DFT results

1. diamond cubic Si (Fd-3m), Al on Si's site next to interstitial Cr, charge +1, Cs but nearly C3v symmetry: RPBE at r2SCAN's lattice bond length Al-Si (the shortest at the defect, 64-site cell, one k-point) 2.354 Å